DFT results

We ran ωB97M-V without VV10//ωB97X-D3(BJ) on gaseous Hf(CH2tBu)Cl3 (name: trichloro(neopentyl)hafnium) and found that its dipole moment is 1.93 D. When gaseous GeCl2(OiPr) (name: dichloro(isopropoxo)germanium) is calculated with ωB97M-V without VV10//ωB97X-D3(BJ), the dipole moment is 2.70 D. When gaseous LaCp2(nPr) is calculated with PBE0-D3(BJ), the dipole moment is 0.31 D, the HOMO energy is -5.47 eV, the theoretical HOMO-LUMO gap is 4.31 eV, the zero-point energy is 675.5 kJ/mol, the standard entropy at 298 K is 532 J/(mol K) and the harmonic wavenumber of the strongest infrared band is 783 cm-1. When gaseous Rh(acac) (name: (acetylacetonato)rhodium) is calculated with ωB97M-V without VV10//ωB97X-D3(BJ) (remark: a ground state's spin is unsure; spin-contaminated), the dipole moment is 0.72 D. We ran ωB97M-V without VV10//ωB97X-D3(BJ) on gaseous Ta(NtBu)(NEtMe)2 (name: (tert-butylimido)bis(ethylmethylamido)tantalum) and found that its dipole moment is 2.53 D. We ran PBE0-D3(BJ) on gaseous Y(NCO)3 and found that its dipole moment is 0.01 D, its HOMO energy is -8.52 eV, its theoretical HOMO-LUMO gap is 5.80 eV, its zero-point energy is 102.2 kJ/mol, its standard entropy at 298 K is 450 J/(mol K) and its harmonic wavenumber of the strongest infrared band is 2312 cm-1. When gaseous Cu(acac)(PH3) (name: (acetylacetonato)(phosphine)copper) is calculated with ωB97M-V without VV10//ωB97X-D3(BJ), the dipole moment is 2.25 D. When an isolated pair of neutral Ne and Ir atoms (lowest electronic state found, positive if the Ir end is positive) is calculated with scalar-relativistic r2SCAN, the dipole moment (1.2 Å apart) is -3.32 D, the dipole moment (1.3 Å apart) is -2.72 D, the dipole moment (1.4 Å apart) is -2.28 D, the dipole moment (1.5 Å apart) is -2.12 D, the dipole moment (1.6 Å apart) is -1.83 D and the dipole moment (1.8 Å apart) is -1.59 D. When gaseous CH3Cl (name: chloromethane) is calculated with ωB97M-V without VV10//ωB97X-D3(BJ), the dipole moment is 1.89 D and the mean static electronic polarizability is 4.44 Å³. When gaseous TeMe(OSiMe3) is calculated with PBE0-D3(BJ), the dipole moment is 1.38 D, the HOMO energy is -5.78 eV, the theoretical HOMO-LUMO gap is 4.45 eV, the zero-point energy is 397.9 kJ/mol, the standard entropy at 298 K is 464 J/(mol K) and the harmonic wavenumber of the strongest infrared band is 913 cm-1. When gaseous Mo(NtBu)2H (name: bis(tert-butylimido)hydridomolybdenum) is calculated with ωB97M-V without VV10//ωB97X-D3(BJ), the dipole moment is 1.40 D. When gaseous WH2(CH3O)Cp is calculated with ωB97X-D3(BJ), the dipole moment is 1.96 D.